Formula, Symmetry, Case, Method, Remark, Result, expt.
Hf1 Pb1 S3, R3c, (0001)-plane biaxial strain: -0.8%, DFT-r2SCAN, -, "hole mass (harmonic mean over directions) 0.663 m_e; energy relative to the unstrained cell 1.447 meV/atom; mean in-plane stress, positive in tension -1.178 GPa", -
Ga3Al2P4As, R3m, -, DFT-PBEsol, -, hole mass (harmonic mean over directions) 0.236 m_e, -
N2 Na1 V1, Fd-3m, -, DFT (LDA), doubtful, hole mass (harmonic mean over directions) 0.267 m_e, -
H4 Se1 Y2, R-3m, -, MGGAC, -, hole mass (harmonic mean over directions) 0.177 m_e, -
Ag1 Br2 Cl2 Tl1, Cm, -, HSE06+D3, doubtful, hole mass (harmonic mean over directions) 1.425 m_e, -
ordered W0.5Mo0.5AsBr, P3m1, +2% biaxial (0001) strain at constant perpendicular cell length, vdW-DF, -, hole mass (harmonic mean over directions) 4.849 m_e, -
C16H10HgN4O2, P-1, -, TASK, -, hole mass (harmonic mean over directions) 1.848 m_e, -
strontium stannate, Imma, "uniaxially strained by +3.6% along [010], zero transverse strain", DFT-PBEsol, doubtful, hole mass (harmonic mean over directions) 1.698 m_e, -
C6H12, P21/c, -, vdW-DF-cx, doubtful, hole mass (harmonic mean over directions) 2.774 m_e, -
alpha-boron, R-3m, -, DFT-PBEsol, -, hole mass (harmonic mean over directions) 0.275 m_e, "B (β-rhombohedral, R-3m): hole mass 1.8 m_e"
Ca4 Mg1 S6 Sr1, C2/m, -, DFT-r2SCAN, -, hole mass (harmonic mean over directions) 0.537 m_e; median energy of the optical transitions 6.955 eV, -
CH3N3O2Se, P-1, -, rVV10, doubtful, hole mass (harmonic mean over directions) 3.723 m_e, -